Computed values

Formula & Space group & Method & Result \\
\hline
Ta14WMo & P4/mmm & DFT (r2SCAN) & shear modulus 66.4 GPa; Young's modulus 180 GPa; Poisson ratio 0.36; density 16.5 g/cm³; hydrostatic bulk modulus 213 GPa; universal anisotropy index 0.01 \\
cobalt scandium iodide CoSc$_{7}$I$_{12}$ & No. 148 & DFT (r2SCAN) & r2SCAN gap without the coupling 0.32 eV \\
Mg3FePt4 & P4/mmm & DFT (r2SCAN) & states at the Fermi level 0.30 per eV per atom \\
SrPt3Sn2 & P6/mmm & DFT (r2SCAN) & absorption of a small sphere in water (400 to 700 nm) 24 μm²/μm³; absorption of a small sphere in water (700 to 1350 nm) 6.3 μm²/μm³ \\
Sr2Pt4InAl3 & P-4m2 & DFT (r2SCAN) & interband ε2 (0.5 eV) 82; interband ε2 (0.75 eV) 52; interband ε2 (1 eV) 35; interband ε2 (1.25 eV) 27; interband ε2 (1.5 eV) 20; interband ε2 (2 eV) 13 \\
WO$_{3}$ (tungstic oxide) & No. 167 & DFT (r2SCAN) & hole mass (in the ab plane) 3.2 m_e; hole mass (along c) 3.5 m_e \\
PdAsTe$_{4}$ & No. 10 & r2SCAN+rVV10 & electrons per atom (filled shells, Te 5s) 1.9; band centre from the Fermi level (filled shells, Te 5s) -11.20 eV; electrons per atom (filled shells, Te 5p) 4.1; band centre from the Fermi level (filled shells, Te 5p) -2.86 eV \\
strontium cobalt ruthenium oxide Sr$_{6}$Co$_{2}$RuO$_{12}$ & No. 12 & r2SCAN+U & mean Bader charge (Sr) 1.60 e; mean Bader charge (Co) 1.60 e; mean Bader charge (Ru) 2.07 e; mean Bader charge (O) -1.24 e \\